Computed values

RbAuSe [Cmcm], (100) surface, 6.8 Å film; r²SCAN; IP 4.59 eV
trigonal Ta-Nb compound Ta₄Nb₅ [P-3m1]; r²SCAN; formation enthalpy 0.00 eV/atom
Ca-La-Cu-Ga compound CaLaCuGa, slab cut parallel to the (110) plane, around 10 angstroms thick, outermost calcium swapped out for barium; HSE; DOS within ~0.2 eV of EF 0.453 states/eV per atom
ilmenite cadmium metastannate, tin-site gold, sublattice concentration 1/8; mBEEF; net spin magnetization integrated over the cell 1 Bohr magnetons; max. atomic spin moment ms 0.342 Bohr magnetons
wolframite-type magnesium tungstate, tungsten-site scandium, sublattice concentration 1/4; GGA-PBEsol; net spin magnetization integrated over the cell 3 Bohr magnetons; max. atomic spin moment ms 0.554 Bohr magnetons
tetragonal Ti-V-Mo compound Ti₂VMo₅ [I4/mmm], vanadium-site niobium, sublattice concentration 1/4; r²SCAN; energy of substitution -0.10 eV
monoclinic Y-Co-Sn compound Y₂Co₂Sn [P2/m]; HSE; magnetization M 0.42 μB/atom
tetragonal Ir-Pt-Ni-Al compound Ir₂PtNiAl₄ [P4mm], (110) surface, film thickness 6.2 Å; HSE (remark: doubtful: it includes the strain energy of another functional's geometry); surface energy σ 1.93 J/m^2